DFT results

Task: estimate the DFT-r2SCAN result for AuAgZr4C2 (space group Amm2).
Answer: Bader partial charge averaged over Zr sites 1.66 e, Bader partial charge averaged over Ag sites -0.89 e, Bader partial charge averaged over Au sites -1.38 e and Bader partial charge averaged over C sites -2.19 e

Q: What does DFT-r2SCAN give for Sr2Pd6SnB (space group R-3m)?
A: The Bader partial charge averaged over Sr sites is 1.41 e, the Bader partial charge averaged over Pd sites is -0.52 e, the Bader partial charge averaged over Sn sites is 0.14 e and the Bader partial charge averaged over B sites is 0.16 e.

Q: What does DFT-r2SCAN give for VThN3 (space group P1)?
A: The Bader partial charge averaged over Th sites is 2.52 e, the Bader partial charge averaged over V sites is 1.99 e and the Bader partial charge averaged over N sites is -1.50 e.

Task: estimate the r2SCAN+rVV10 result for C7H5N3O6 (space group P-1).
Answer: Bader partial charge averaged over C sites 0.14 e, Bader partial charge averaged over H sites 0.10 e, Bader partial charge averaged over O sites -0.45 e and Bader partial charge averaged over N sites 0.42 e

Q: What does r2SCAN+rVV10 give for C10H12Cl2CuN4O2 (space group P-1)?
A: The Bader partial charge averaged over Cu sites is 1.05 e, the Bader partial charge averaged over C sites is 0.66 e, the Bader partial charge averaged over O sites is -1.15 e, the Bader partial charge averaged over N sites is -1.30 e, the Bader partial charge averaged over H sites is 0.09 e and the Bader partial charge averaged over Cl sites is -0.65 e.

Task: estimate the DFT-r2SCAN result for Sn3GaPd4La2 (space group P-4m2).
Answer: Bader partial charge averaged over La sites 1.60 e, Bader partial charge averaged over Pd sites -0.93 e, Bader partial charge averaged over Ga sites 0.13 e and Bader partial charge averaged over Sn sites 0.12 e

Q: What does DFT-r2SCAN give for rhombohedral UGd6O12?
A: The Bader partial charge averaged over Gd sites is 2.15 e, the Bader partial charge averaged over U sites is 2.96 e and the Bader partial charge averaged over O sites is -1.32 e.

Task: estimate the DFT-r2SCAN result for SrAlB3O7 (space group Cmme).
Answer: Bader partial charge averaged over Sr sites 1.67 e, Bader partial charge averaged over Al sites 2.59 e, Bader partial charge averaged over B sites 2.43 e and Bader partial charge averaged over O sites -1.65 e